{"compound": "tetradymite-type Sb2SeTe2", "space_group": "R-3m, no. 166", "system": "+2.4% [0001] uniaxial strain", "method": "DFT-LDA", "min. optical phonon freq. at Γ (imag. as negative) [1/cm]": 48.68}
{"compound": "CdZnSSe", "space_group": "Pmm2, no. 25", "method": "CHGNet 0.3.0 (machine-learned potential)", "cell volume per atom [Å^3/atom]": 25}
{"compound": "SnSi4C5", "space_group": "R3m", "method": "GFN1-xTB (tight binding)", "calculated energy gap [eV]": 1.6}
{"compound": "Pb2SO5", "space_group": "C2/m", "method": "GGA-PBE", "electron effective mass m* [m_e]": 0.57}
{"compound": "MnAl", "space_group": "Pm-3m", "system": "on the lattice of MnZn", "method": "r²SCAN", "maximum spin magnetic moment on a single atom [μB]": 3.298, "measured": "unstrained MnAl (τ, P4/mmm): ordered moment 1.94 μB (for Mn)"}
{"compound": "SnGe9", "space_group": "Imm2, no. 44", "method": "SCAN", "cell volume per atom [Å^3/atom]": 24}
{"compound": "Ta5NbN3", "space_group": "Cm, no. 8", "method": "r²SCAN", "near-Fermi-level density of states (DOS, window half-width ≈ 0.2 eV) [states/eV per atom]": 0.333}
{"compound": "Cs2SnI6", "space_group": "Fm-3m, no. 225", "system": "+2% [001] uniaxial strain", "method": "HSE", "calculated energy gap [eV]": 0.9}
{"compound": "ZrNiSi2", "space_group": "Pmc21, no. 26", "system": "+0.5% equibiaxial strain in (100)", "method": "MACE-MPA-0 (machine-learned potential)", "strain energy Es [meV/atom]": 0.627, "half-trace of the in-plane stress tensor (compression negative) [GPa]": 1.341}
{"compound": "MgCd2Zn2S5", "space_group": "R3m, no. 160", "method": "GGA-PBE", "cell volume per atom [Å^3/atom]": 23}
{"compound": "InGa4AlSb6", "space_group": "Cm", "system": "-3% biaxial strain in the (001) plane", "method": "GGA-PBE", "cell volume per atom [Å^3/atom]": 30}
{"compound": "ScTaO4", "space_group": "P-4m2, no. 115", "method": "MACE-MPA-0 (machine-learned potential)", "min. optical phonon freq. at Γ (imag. as negative) [1/cm]": -121.4}